Computed values

Task: estimate the DFT (r2SCAN) result for the (101) surface of Sc2GeAs [Cmcm].
Answer: surface energy γ 0.88 J/m2

Q: What does G₀W₀@r²SCAN, with spin-orbit coupling where it matters, at 300 K give for Sr2YAg5Se6 (strontium yttrium silver selenide) [No. 12] (start: r²SCAN, carriers: electrons)?
A: The DOS mass of electrons m_de from G0W0 quasiparticle bands is 0.22 m₀.

Task: estimate the DFT (r2SCAN) result for hexagonal GaNiMn.
Answer: absorption length at 30.4 nm (TDDFT) 21.8 nm, absorption length at 58.4 nm (TDDFT) 10.9 nm, TD-DFT reflectivity R at λ = 30.4 nm 0.45 % and TD-DFT reflectivity R at λ = 58.4 nm 9.5 %

Q: What does DFT (r2SCAN) give for the (116) surface of SrNi2P2 (strontium nickel phosphide) [No. 71] (NM calculation)?
A: The surface energy γ is 0.88 J/m2.

Task: estimate the Meep, on r²SCAN result for Zr4NbTe4 (zirconium niobium telluride) [No. 87].
Answer: wire-grid polarizer extinction ratio at 365 nm 20.6 dB and wire grid polarizer transmission (365 nm) 66 %

Task: estimate the isotropic Eliashberg theory in r²SCAN result for TiNbB2 [Amm2].
Answer: T_c (isotropic Migdal–Eliashberg) 0.0 K

Q: What does DFT (r2SCAN) give for Sc3TaZn3 intermetallic [No. 160]?
A: The D_calc is 6.37 g/cm^3, the energy relative to competing phases is 273 meV/atom, the atomization energy per atom is 3.57 eV per atom and the density of states at the Fermi energy is 0.58 per eV per atom.

Q: What does DFT (r2SCAN) give for Hf2AlGe3 (hafnium aluminum germanide) [No. 38]?
A: The enthalpy of formation is -0.47 eV per atom.